Relaxed structures from a DFT study of these cases:
- an O vacancy with added H near the interface of amorphous Al2O3 on monolayer WSe2
- an O vacancy near the interface of amorphous Al2O3 on monolayer WSe2

They can include metastable forms and reference structures, such as a clean host or a free molecule. Learned potentials proposed many of the starting structures, and made any amorphous part.

A periodic cell (Al64H9O99Se32W16, charge +1), relaxed in r2SCAN+rVV10:
220
Lattice="13.1978 0 0 0 11.4296 0 0 0 19.3007" pbc="T T T"
Se 4.201 1.051 1.522
Se 7.517 1.055 1.531
Se 2.546 3.895 1.537
Se 5.857 3.895 1.534
Se 4.209 6.737 1.502
Se 7.521 6.748 1.524
Se 2.547 9.62 1.511
Se 5.861 9.619 1.497
Se 9.166 9.622 1.535
Se 12.445 9.634 1.547
Se 0.914 1.038 1.571
Se 10.804 1.05 1.575
Se 9.147 3.917 1.577
Se 12.441 3.934 1.605
Se 0.894 6.759 1.551
Se 10.805 6.778 1.575
W 2.57 0.09 3.199
W 5.854 0.095 3.178
W 9.146 0.091 3.215
W 12.458 0.096 3.234
W 7.498 2.95 3.217
W 0.916 2.952 3.233
W 4.201 2.951 3.202
W 10.791 2.954 3.241
W 2.571 5.799 3.194
W 5.859 5.807 3.191
W 9.153 5.818 3.231
W 12.445 5.826 3.247
W 4.21 8.65 3.154
W 0.906 8.677 3.196
W 7.501 8.661 3.178
W 10.805 8.676 3.226
Se 4.217 6.761 4.845
Se 2.586 9.598 4.834
Se 5.836 9.613 4.821
Se 0.927 1.041 4.883
Se 4.216 1.042 4.863
Se 7.487 1.037 4.872
Se 10.785 1.043 4.896
Se 2.568 3.907 4.887
Se 5.844 3.91 4.873
Se 9.134 3.902 4.897
Se 12.456 3.904 4.907
Se 0.931 6.768 4.852
Se 7.487 6.775 4.869
Se 10.795 6.78 4.909
Se 9.127 9.608 4.864
Se 12.465 9.622 4.888
H 1.234 7.359 7.029
H 1.821 10.743 6.972
H 9.532 6.069 7.391
O 12.42 0.511 7.681
H 7.298 8.367 7.794
O 6.87 9.249 7.819
O 1.51 10.377 7.808
O 1.419 2.323 7.945
O 9.39 5.285 7.928
O 9.608 10.674 7.905
O 1.149 7.487 7.994
H 9.197 1.527 8.106
O 4.104 7.467 8.121
Al 10.72 0.839 8.222
O 6.795 6.106 8.174
O 6.975 3.365 8.308
O 6.814 0.575 8.384
O 4.298 1.898 8.401
O 11.396 2.748 8.408
O 11.987 5.725 8.393
O 11.991 8.918 8.358
Al 7.895 10.64 8.437
Al 13.03 2.06 8.488
Al 5.181 8.871 8.519
Al 12.993 10.447 8.5
O 4.291 4.727 8.564
O 4.267 10.345 8.598
Al 5.291 3.318 8.732
Al 12.677 7.246 8.721
Al 7.86 4.912 8.836
Al 10.774 4.513 8.878
Al 5.275 6.279 8.919
Al 5.136 0.429 8.989
Al 2.587 7.289 9.026
Al 2.62 2 9.098
Al 8.057 2.211 9.091
Al 10.493 9.616 9.079
Al 2.412 10.266 9.383
O 9.203 3.581 9.56
O 11.32 11.14 9.679
O 5.831 7.981 9.841
O 2.227 5.828 9.907
O 9.699 8.293 9.854
O 2.655 0.458 10.024
O 0.658 10.041 9.995
O 2.829 8.65 10.185
O 8.216 10.434 10.164
O 13.158 1.714 10.264
Al 3.531 4.609 10.256
O 2.453 3.153 10.467
O 5.229 3.352 10.548
O 13.155 7.346 10.462
O 5.08 0.588 10.726
O 7.685 1.683 10.694
O 7.526 4.972 10.671
O 10.536 5.42 10.651
O 4.861 5.882 10.683
Al 0.901 5.93 11.144
Al 11.926 0.697 11.189
Al 8.454 8.91 11.155
Al 9.128 4.349 11.286
O 13.183 4.387 11.266
Al 10.638 7.206 11.266
Al 13.102 9.185 11.372
Al 8.483 0.229 11.522
Al 0.888 2.751 11.528
Al 5.671 7.588 11.52
Al 6.077 1.77 11.626
Al 5.968 4.688 11.633
Al 3.48 0.56 11.668
O 10.179 0.86 11.684
O 11.381 8.822 11.721
O 9.009 7.386 11.94
Al 2.928 8.623 11.993
O 6.82 8.858 12.046
O 10.374 3.398 12.173
Al 11.648 4.652 12.183
O 12.606 10.788 12.247
O 3.549 10.305 12.398
O 1.916 6.151 12.511
O 1.24 8.802 12.528
O 8.999 10.034 12.508
O 6.983 0.376 12.61
O 1.828 0.967 12.552
O 11.589 6.412 12.648
O 4.299 7.735 12.645
O 12.492 1.787 12.678
O 6.556 3.246 12.688
O 6.375 6.3 12.668
O 4.282 1.824 12.802
O 4.446 4.719 13.045
O 1.743 3.411 13.085
O 8.687 5.053 13.132
Al 10.748 9.937 13.098
Al 10.522 1.85 13.246
Al 8.044 6.692 13.158
Al 0.277 0.45 13.496
Al 7.256 9.591 13.641
Al 2.564 5.065 13.733
O 8.675 2.139 13.788
O 12.163 4.234 13.837
Al 4.932 6.418 13.831
Al 2.704 1.911 13.906
Al 5.174 3.179 13.955
O 10.742 0.012 14.073
Al 7.993 3.748 14.059
Al 3.88 10.317 14.14
Al 7.459 0.948 14.197
Al 11.728 6.998 14.29
Al 1.108 8.899 14.278
Al 0.426 3.495 14.39
O 7.825 7.968 14.361
O 10.892 8.618 14.387
O 5.509 9.887 14.635
O 0.435 10.482 14.711
O 3.494 6.152 14.85
O 2.806 9.042 14.843
O 7.857 10.796 14.818
O 3.278 0.402 14.872
O 0.893 1.808 14.869
O 6.493 4.27 14.901
O 0.136 7.576 14.944
O 6.085 1.759 14.969
O 10.917 2.26 15.001
O 3.619 3.146 14.969
O 1.352 4.849 15.065
Al 11.15 3.996 15.32
O 10.996 5.867 15.466
O 5.769 6.912 15.482
Al 10.577 0.588 15.757
O 9.241 4.096 15.803
Al 7.484 7.581 16.104
Al 10.493 8.893 16.134
O 12.73 3.555 16.252
O 8.866 1.14 16.388
Al 4.319 6.381 16.368
Al 5.696 10.086 16.423
O 12.19 0.466 16.548
O 9.336 7.654 16.534
Al 0.134 10.514 16.543
Al 3.15 0.462 16.648
Al 6.537 4.647 16.609
O 9.864 10.426 16.573
Al 8.166 10.841 16.57
Al 6.008 1.703 16.74
Al 0.234 1.799 16.672
Al 3.546 3.422 16.731
Al 0.815 4.755 16.732
Al 9.56 5.887 16.654
Al 2.956 8.904 16.666
Al 0.116 7.747 16.775
O 7.113 9.157 16.845
O 7.697 5.922 16.906
O 12.084 9.012 16.888
Al 8.873 2.76 16.988
O 4.763 4.745 17.022
O 1.273 9.108 17.013
O 3.999 10.326 16.97
O 6.524 0.088 17.113
O 1.449 0.435 17.085
O 4.257 1.815 17.182
O 7.078 3.05 17.294
O 1.942 3.545 17.36
O 3.657 7.548 17.385
O 0.277 6.206 17.48
O 10.181 2.817 18.136
O 10.406 5.392 18.114
H 11.319 5.707 18.158
H 11.728 2.299 18.325
H 10.363 3.777 18.327
O 12.724 2.109 18.404
H 13.098 2.843 18.915

A periodic cell (Al64H9O99Se32W16, charge +1), relaxed in r2SCAN+rVV10:
220
Lattice="13.1978 0 0 0 11.4296 0 0 0 19.3007" pbc="T T T"
Se 1.275 1.576 1.534
Se 4.567 1.595 1.505
Se 7.87 1.595 1.525
Se 2.911 4.436 1.499
Se 6.222 4.437 1.517
Se 12.796 4.433 1.535
Se 1.261 7.301 1.492
Se 4.577 7.292 1.483
Se 7.873 7.29 1.5
Se 11.152 7.299 1.498
Se 2.917 10.171 1.485
Se 6.219 10.166 1.487
Se 9.508 10.168 1.504
Se 12.804 10.181 1.492
Se 11.136 1.57 1.583
Se 9.493 4.438 1.564
W 1.262 9.222 3.145
W 4.569 9.203 3.144
W 2.923 0.64 3.175
W 6.211 0.639 3.169
W 9.495 0.625 3.208
W 12.816 0.633 3.2
W 1.273 3.486 3.188
W 4.561 3.497 3.177
W 7.855 3.49 3.212
W 11.145 3.489 3.216
W 2.929 6.344 3.153
W 6.218 6.349 3.17
W 9.516 6.352 3.191
W 12.8 6.355 3.166
W 7.86 9.2 3.159
W 11.165 9.201 3.16
Se 4.566 1.591 4.843
Se 2.915 4.453 4.846
Se 1.273 7.313 4.784
Se 4.57 7.308 4.819
Se 7.859 7.306 4.842
Se 11.167 7.311 4.845
Se 9.51 10.13 4.829
Se 12.813 10.146 4.833
Se 2.922 10.154 4.812
Se 6.205 10.161 4.813
Se 1.275 1.583 4.859
Se 7.842 1.577 4.869
Se 11.154 1.581 4.877
Se 6.197 4.455 4.856
Se 9.503 4.455 4.883
Se 12.819 4.453 4.85
H 1.193 7.374 7
H 1.768 10.571 7.069
H 7.136 8.011 7.708
O 12.162 0.388 7.756
H 12.781 4.132 7.77
O 6.725 8.901 7.777
O 1.41 10.191 7.88
H 9.045 1.338 7.983
O 1.157 2.008 8.01
O 1.07 7.229 7.965
O 9.429 10.39 8.015
O 11.436 6.114 8.071
O 4.003 7.181 8.124
O 6.711 5.835 8.192
O 11.973 8.848 8.18
O 6.597 0.183 8.339
O 6.764 3.035 8.268
O 12.174 3.63 8.329
O 4.084 1.611 8.408
Al 10.516 0.456 8.524
O 9.26 4.096 8.469
O 4.165 4.484 8.537
Al 5.054 8.581 8.521
Al 7.721 10.24 8.489
Al 12.566 7.232 8.61
Al 12.884 10.375 8.553
Al 12.735 1.943 8.704
Al 5.076 3.026 8.701
O 4.115 10.02 8.652
Al 7.653 1.627 8.783
Al 7.673 4.559 8.805
Al 10.8 4.723 8.846
Al 5.175 6.011 8.923
Al 4.875 0.141 9.038
Al 2.484 7.009 9.012
Al 10.467 9.298 8.998
Al 2.361 1.702 9.147
Al 2.288 9.963 9.486
O 11.009 1.767 9.569
O 11.254 10.69 9.79
O 2.096 5.557 9.896
O 5.729 7.733 9.856
O 9.704 8.079 9.913
O 0.55 9.822 10.033
O 2.615 0.171 10.066
Al 3.429 4.358 10.232
O 2.653 8.296 10.246
O 8.026 10.172 10.216
O 0.103 1.456 10.372
O 12.86 6.992 10.362
O 7.628 1.476 10.511
O 2.398 2.915 10.486
O 5.152 3.115 10.508
O 7.544 4.576 10.645
O 10.497 5.249 10.643
O 4.765 5.612 10.666
O 5.012 0.382 10.75
Al 11.678 0.791 11.064
Al 0.762 5.766 11.102
Al 8.458 8.702 11.211
O 13.154 4.204 11.327
Al 10.731 7.069 11.261
Al 8.377 0.05 11.486
Al 6.028 1.622 11.539
Al 9.075 4.435 11.532
Al 5.586 7.45 11.548
Al 12.952 9.306 11.498
Al 0.891 2.538 11.589
Al 5.892 4.459 11.615
Al 3.398 0.334 11.716
O 10.008 0.675 11.817
O 11.343 8.676 11.849
O 9.022 7.152 11.958
Al 2.639 8.015 12.076
O 6.8 8.626 12.095
O 10.239 3.304 12.226
Al 11.626 4.445 12.225
O 12.401 10.792 12.3
O 1.899 6.214 12.42
O 3.395 10.097 12.4
O 6.928 0.28 12.567
O 1.681 0.895 12.58
O 6.327 6.106 12.613
O 1.046 8.697 12.575
O 8.911 9.858 12.553
O 12.309 1.75 12.696
O 6.431 3.046 12.655
O 11.562 6.225 12.671
O 4.241 7.531 12.683
O 4.149 1.65 12.819
O 4.353 4.562 13.041
O 1.69 3.355 13.103
Al 10.67 9.889 13.134
O 8.587 4.978 13.239
Al 7.948 6.628 13.18
Al 10.402 1.71 13.323
Al 0.097 0.413 13.515
Al 2.501 4.98 13.704
Al 7.194 9.466 13.666
Al 4.914 6.213 13.84
Al 2.624 1.762 13.931
O 8.573 2.055 13.874
Al 5.087 2.995 13.935
O 12.088 4.106 13.886
Al 3.759 10.131 14.103
Al 7.341 0.858 14.164
O 10.64 11.351 14.179
Al 8.014 3.675 14.261
Al 11.626 6.914 14.292
Al 0.96 8.857 14.322
Al 0.374 3.423 14.417
O 7.74 7.856 14.407
O 10.788 8.527 14.424
O 5.411 9.747 14.62
O 0.298 10.437 14.748
O 3.438 6.027 14.822
O 7.747 10.72 14.828
O 3.17 0.235 14.876
O 0.799 1.736 14.887
O 6.409 4.148 14.899
O 2.672 8.894 14.859
O 5.974 1.629 14.976
O 3.539 3.002 14.981
O 1.271 4.821 15.043
O 0.019 7.503 14.982
O 10.813 2.174 15.076
Al 11.09 3.899 15.365
O 10.881 5.765 15.455
O 5.708 6.741 15.506
O 9.127 3.992 15.834
Al 10.486 0.51 15.855
Al 7.405 7.475 16.151
Al 10.403 8.812 16.164
O 12.67 3.501 16.273
Al 4.216 6.261 16.362
Al 5.599 9.985 16.402
O 8.787 1.048 16.5
Al 3.066 0.331 16.648
O 12.105 0.421 16.642
Al 6.43 4.564 16.611
O 9.246 7.572 16.574
O 9.757 10.331 16.617
Al 0.038 10.459 16.593
Al 8.065 10.76 16.591
Al 5.908 1.597 16.747
Al 0.18 1.746 16.712
Al 3.462 3.298 16.733
Al 0.751 4.708 16.728
Al 9.492 5.818 16.686
Al 2.849 8.788 16.675
Al 0.015 7.687 16.809
O 7.627 5.811 16.94
O 11.987 8.951 16.931
O 7.006 9.054 16.851
O 4.66 4.632 17.025
O 1.176 9.044 17.041
O 3.909 10.194 16.976
O 1.371 0.363 17.107
Al 8.764 2.672 17.069
O 6.418 11.413 17.118
O 4.159 1.691 17.192
O 6.963 2.958 17.301
O 1.853 3.463 17.338
O 3.521 7.408 17.373
O 0.19 6.137 17.498
O 10.411 5.364 18.108
H 11.334 5.659 18.101
O 10.082 2.81 18.186
H 10.289 3.77 18.349
O 12.7 2.131 18.44
H 11.708 2.293 18.37
H 13.073 2.894 18.909

A periodic cell (Al64H9O99Se32W16, charge +3), relaxed in r2SCAN+rVV10:
220
Lattice="13.1978 0 0 0 11.4296 0 0 0 19.3007" pbc="T T T"
Se 1.247 1.427 1.534
Se 4.543 1.442 1.496
Se 7.856 1.443 1.524
Se 2.888 4.284 1.506
Se 6.203 4.293 1.516
Se 1.237 7.146 1.515
Se 4.557 7.135 1.49
Se 7.861 7.14 1.519
Se 11.136 7.154 1.538
Se 2.891 10.01 1.498
Se 6.203 10.005 1.486
Se 9.502 10.007 1.522
Se 12.784 10.016 1.523
Se 11.129 1.414 1.591
Se 9.484 4.301 1.577
Se 12.779 4.297 1.557
W 4.553 9.045 3.148
W 2.903 0.491 3.175
W 6.185 0.483 3.158
W 9.482 0.467 3.208
W 12.807 0.475 3.215
W 1.252 3.335 3.199
W 4.543 3.342 3.175
W 7.836 3.344 3.207
W 11.136 3.337 3.226
W 2.911 6.188 3.165
W 6.197 6.198 3.181
W 9.496 6.204 3.218
W 12.784 6.2 3.201
W 1.246 9.061 3.171
W 7.844 9.054 3.174
W 11.146 9.053 3.203
Se 4.548 1.438 4.838
Se 7.813 1.428 4.847
Se 1.265 7.149 4.812
Se 4.548 7.154 4.833
Se 2.916 10.006 4.812
Se 6.18 10.018 4.806
Se 1.266 1.433 4.865
Se 11.142 1.421 4.882
Se 2.902 4.294 4.852
Se 6.176 4.301 4.856
Se 9.482 4.287 4.879
Se 12.804 4.292 4.876
Se 7.829 7.161 4.86
Se 11.149 7.154 4.882
Se 9.481 9.992 4.858
Se 12.809 9.997 4.862
H 9.008 0.948 6.812
H 1.387 7.188 7.041
H 2.276 10.2 7.075
H 7.142 8.266 7.375
H 9.466 5.991 7.474
O 6.652 9.041 7.709
O 12.621 0.4 7.794
O 9.258 0.931 7.763
O 1.787 10.082 7.906
O 9.402 5.186 7.997
O 1.258 7.219 8.014
O 1.545 2.234 8.071
O 12.171 8.818 8.145
O 9.308 9.419 8.063
O 6.934 3.09 8.204
O 6.799 5.825 8.233
Al 10.976 0.958 8.258
O 12.03 5.624 8.305
Al 0.048 10.238 8.297
O 6.835 0.306 8.398
O 4.33 1.586 8.433
O 11.588 2.679 8.43
O 4.199 7.243 8.373
Al 7.847 10.225 8.438
O 4.22 4.408 8.537
Al 0.001 1.941 8.646
Al 5.274 3.034 8.682
Al 12.732 7.123 8.666
Al 7.968 1.79 8.807
Al 10.855 4.413 8.822
Al 7.895 4.601 8.797
Al 5.22 5.855 8.782
Al 5.281 8.608 8.77
O 4.313 10.045 8.898
Al 5.171 0.151 9.082
Al 2.599 7.03 9.149
Al 10.685 9.381 9.055
Al 2.704 1.741 9.188
O 9.242 3.166 9.253
Al 2.45 9.991 9.631
O 11.024 11.116 9.565
O 2.293 5.531 10.01
O 0.572 9.901 9.988
O 2.634 0.242 10.144
O 6.233 8.067 10.13
O 7.929 10.285 10.206
Al 3.609 4.328 10.331
O 13.093 1.508 10.404
O 0.129 7.153 10.409
O 2.752 8.324 10.373
O 11.023 8.253 10.386
O 5.22 3.22 10.519
O 10.604 5.154 10.529
O 7.761 1.706 10.63
O 2.508 2.899 10.565
O 7.646 4.542 10.65
O 4.949 5.758 10.6
O 5.091 0.504 10.78
Al 8.865 3.244 11.003
Al 0.877 5.677 11.111
Al 11.735 0.376 11.219
Al 10.363 6.806 11.158
Al 12.914 8.85 11.178
O 13.136 4.187 11.303
Al 7.809 8.871 11.271
Al 8.38 0.044 11.529
Al 6.02 1.736 11.646
Al 0.952 2.55 11.554
Al 6.076 4.59 11.579
O 8.71 7.32 11.616
Al 5.51 7.458 11.609
Al 3.497 0.402 11.749
O 10.008 0.733 11.714
O 10.219 3.191 12.134
Al 11.463 4.491 12.083
O 11.884 10.11 12.054
Al 2.551 7.877 12.153
O 6.44 8.836 12.397
O 8.866 9.869 12.406
O 1.859 6.178 12.507
O 0.976 8.685 12.518
O 3.447 10.23 12.475
O 6.956 0.44 12.58
O 1.688 0.971 12.611
O 11.389 6.385 12.576
O 6.482 3.191 12.676
O 6.357 6.164 12.651
O 4.165 7.481 12.738
O 12.24 1.302 12.776
O 4.206 1.753 12.831
O 4.329 4.622 13.021
O 1.665 3.389 13.114
Al 8.015 6.671 13.151
Al 10.444 9.936 13.201
Al 10.388 1.673 13.321
O 8.757 5.193 13.533
Al 0.288 0.541 13.742
O 12.005 4.104 13.753
Al 2.525 4.981 13.774
Al 2.684 1.883 13.93
O 8.568 2.161 13.856
Al 4.928 6.21 13.894
Al 5.137 3.115 13.974
Al 6.829 9.395 14.006
Al 7.368 0.928 14.21
Al 3.656 10.204 14.183
O 10.378 11.372 14.179
Al 8.052 3.814 14.275
Al 11.53 6.915 14.266
O 10.669 8.529 14.333
Al 0.848 8.891 14.255
Al 0.314 3.532 14.408
O 7.727 7.88 14.424
O 0.217 10.479 14.717
O 7.621 10.735 14.836
O 3.097 0.341 14.911
O 0.776 1.843 14.922
O 6.394 4.21 14.934
O 3.447 6.031 14.89
O 13.108 7.551 14.932
O 2.538 8.962 14.867
O 5.229 9.733 14.857
O 5.963 1.686 14.992
O 10.813 2.179 15.04
O 3.538 3.128 14.982
O 1.213 4.903 15.035
Al 11.026 3.921 15.311
O 10.892 5.773 15.462
O 5.709 6.782 15.533
Al 10.391 0.546 15.856
O 9.138 3.989 15.908
Al 10.31 8.84 16.127
O 12.616 3.562 16.216
Al 7.395 7.455 16.18
O 8.681 1.081 16.439
Al 4.225 6.335 16.414
O 12.025 0.455 16.604
O 9.228 7.559 16.569
Al 5.464 9.966 16.64
O 9.662 10.354 16.604
Al 13.148 10.49 16.613
Al 7.964 10.77 16.598
Al 2.973 0.421 16.696
Al 0.086 1.808 16.725
Al 6.404 4.583 16.664
Al 0.694 4.763 16.725
Al 9.476 5.795 16.695
Al 2.743 8.855 16.693
Al 5.855 1.618 16.763
Al 3.43 3.384 16.759
Al 13.116 7.721 16.772
O 11.9 9.002 16.854
O 6.955 9.059 16.864
O 7.611 5.812 16.986
O 1.265 0.411 17.101
Al 8.704 2.678 17.109
O 4.639 4.697 17.08
O 1.07 9.074 17.057
O 3.758 10.282 17.074
O 4.101 1.762 17.192
O 6.337 11.426 17.188
O 6.912 2.971 17.336
O 1.803 3.523 17.32
O 3.576 7.555 17.371
O 0.145 6.196 17.486
O 10.381 5.323 18.119
O 10.03 2.753 18.225
H 11.291 5.649 18.158
O 12.607 2.18 18.423
H 11.599 2.305 18.382
H 10.246 3.718 18.364
H 12.965 2.921 18.939

A periodic cell (Al64H9O99Se32W16, charge +3), relaxed in r2SCAN+rVV10:
220
Lattice="13.1978 0 0 0 11.4296 0 0 0 19.3007" pbc="T T T"
Se 4.24 1.322 1.513
Se 7.56 1.32 1.53
Se 2.587 4.164 1.527
Se 5.9 4.168 1.529
Se 0.935 7.028 1.539
Se 4.252 7.008 1.503
Se 7.559 7.019 1.527
Se 2.588 9.89 1.512
Se 5.902 9.883 1.494
Se 9.204 9.89 1.538
Se 12.482 9.898 1.542
Se 0.956 1.303 1.564
Se 10.839 1.301 1.586
Se 9.187 4.174 1.572
Se 12.481 4.185 1.586
Se 10.84 7.041 1.559
W 2.608 0.367 3.195
W 5.889 0.363 3.167
W 9.186 0.353 3.221
W 12.503 0.359 3.231
W 0.956 3.216 3.222
W 4.243 3.222 3.194
W 7.534 3.217 3.213
W 10.834 3.213 3.237
W 2.609 6.067 3.184
W 5.898 6.075 3.192
W 9.194 6.08 3.222
W 12.483 6.085 3.226
W 0.943 8.942 3.189
W 4.252 8.92 3.155
W 7.542 8.933 3.183
W 10.842 8.938 3.224
Se 0.964 7.033 4.835
Se 4.25 7.032 4.844
Se 2.621 9.878 4.82
Se 5.875 9.89 4.817
Se 0.967 1.31 4.882
Se 4.255 1.315 4.854
Se 7.518 1.304 4.866
Se 10.838 1.3 4.902
Se 2.605 4.175 4.875
Se 5.881 4.176 4.869
Se 9.175 4.164 4.884
Se 12.498 4.17 4.894
Se 7.533 7.04 4.864
Se 10.838 7.036 4.899
Se 9.171 9.881 4.873
Se 12.506 9.884 4.881
H 1.461 7.191 7.03
H 2.245 10.193 7.079
H 6.479 0.511 7.268
H 9.595 5.976 7.373
H 7.425 8.411 7.454
O 6.883 9.179 7.703
O 12.612 0.397 7.756
O 1.8 10.124 7.94
O 1.534 2.253 8.045
O 9.496 5.227 7.97
O 1.372 7.209 8.005
O 6.867 5.916 8.136
O 9.45 9.385 8.136
O 6.627 0.247 8.193
O 9.169 0.753 8.197
O 12.292 8.777 8.201
Al 10.929 0.857 8.292
O 7.101 3.141 8.263
O 4.329 7.321 8.339
O 4.376 1.659 8.447
O 11.535 2.63 8.424
Al 0.066 10.281 8.384
Al 8.137 10.494 8.385
O 4.351 4.431 8.506
O 12.121 5.59 8.463
Al 13.177 1.935 8.599
Al 5.415 3.055 8.709
Al 5.307 5.908 8.741
Al 12.87 7.103 8.697
Al 5.474 8.682 8.692
Al 10.892 4.393 8.84
Al 7.95 4.739 8.78
O 4.354 10.018 8.9
Al 8.3 2.061 9.026
Al 2.74 7.082 9.123
Al 10.821 9.341 9.108
Al 5.062 0.168 9.152
Al 2.72 1.806 9.155
O 9.36 3.424 9.492
Al 2.519 10.008 9.64
O 11.253 11.026 9.606
O 2.392 5.567 9.954
O 2.758 0.284 10.102
O 6.349 8.117 10.103
O 0.673 9.947 10.05
O 7.926 10.407 10.144
Al 3.688 4.357 10.277
O 13.169 1.547 10.378
O 0.24 7.18 10.432
O 2.828 8.34 10.38
O 2.558 2.949 10.541
O 5.287 3.276 10.527
O 11.192 8.329 10.506
O 7.691 1.617 10.571
O 7.628 4.783 10.607
O 4.995 5.83 10.562
O 10.555 5.266 10.658
O 5.152 0.544 10.826
Al 1.01 5.707 11.08
Al 11.845 0.412 11.224
Al 9.177 4.131 11.25
Al 13.006 8.893 11.221
Al 7.854 8.967 11.183
O 0.034 4.248 11.295
Al 10.475 6.944 11.257
Al 8.46 0.145 11.47
Al 6.197 1.749 11.613
Al 1.014 2.573 11.555
Al 6.079 4.647 11.575
O 8.797 7.411 11.585
Al 5.568 7.519 11.564
O 10.121 0.8 11.659
Al 3.563 0.469 11.765
Al 2.625 7.887 12.147
O 12.023 10.182 12.125
O 10.441 3.295 12.178
Al 11.676 4.58 12.171
O 8.978 9.928 12.306
O 6.53 8.872 12.369
O 1.966 6.184 12.492
O 3.51 10.291 12.48
O 7.058 0.457 12.609
O 1.766 1.006 12.602
O 6.399 6.225 12.626
O 11.512 6.461 12.63
O 1.067 8.693 12.552
O 6.58 3.245 12.661
O 4.246 7.543 12.729
O 12.354 1.382 12.767
O 4.252 1.814 12.857
O 4.422 4.663 12.986
Al 8.06 6.701 13.048
O 1.738 3.425 13.12
O 8.751 5.075 13.073
Al 10.518 10.006 13.175
Al 10.475 1.751 13.262
Al 0.364 0.575 13.744
O 8.675 2.19 13.776
O 12.168 4.216 13.82
Al 2.625 4.998 13.771
Al 2.752 1.918 13.945
Al 5.199 3.132 13.932
Al 5.009 6.266 13.877
Al 6.91 9.408 13.978
O 10.45 0.013 14.147
Al 8.042 3.804 14.093
Al 7.519 0.938 14.227
Al 3.74 10.246 14.18
Al 11.634 7.011 14.309
O 10.753 8.611 14.344
Al 0.95 8.936 14.28
O 7.822 7.849 14.384
Al 0.438 3.565 14.455
O 0.317 10.522 14.735
O 5.318 9.768 14.845
O 7.736 10.711 14.813
O 3.182 0.377 14.927
O 0.878 1.872 14.937
O 6.467 4.306 14.862
O 3.539 6.079 14.862
O 2.633 9.009 14.893
O 6.087 1.744 14.957
O 10.902 2.246 15.012
O 3.618 3.184 14.975
O 0.009 7.604 14.975
O 1.347 4.929 15.078
Al 11.115 3.977 15.306
O 10.924 5.839 15.429
O 5.782 6.846 15.533
Al 10.481 0.616 15.814
O 9.175 4.077 15.754
Al 10.392 8.92 16.143
O 12.704 3.605 16.241
Al 7.471 7.503 16.164
O 8.709 1.138 16.283
Al 4.293 6.382 16.398
O 12.112 0.508 16.573
Al 6.479 4.647 16.601
O 9.306 7.632 16.57
Al 5.55 10.012 16.624
O 9.757 10.444 16.625
Al 0.036 10.543 16.622
Al 8.047 10.806 16.572
Al 3.059 0.461 16.711
Al 5.943 1.668 16.724
Al 9.539 5.861 16.676
Al 2.826 8.903 16.716
Al 0.176 1.855 16.753
Al 3.512 3.425 16.753
Al 0.787 4.8 16.756
Al 0.007 7.776 16.814
O 7.04 9.103 16.849
Al 8.758 2.747 16.948
O 11.982 9.054 16.874
O 7.692 5.864 16.955
O 1.35 0.456 17.128
O 4.719 4.745 17.051
O 1.155 9.129 17.088
O 3.853 10.322 17.089
O 6.428 0.046 17.155
O 4.196 1.806 17.176
O 6.99 3.037 17.265
O 1.883 3.533 17.336
O 3.624 7.574 17.374
O 0.208 6.232 17.497
O 10.063 2.761 18.088
O 10.421 5.318 18.084
H 11.329 5.644 18.164
H 11.601 2.295 18.33
H 10.273 3.714 18.299
O 12.606 2.181 18.428
H 12.912 2.922 18.979
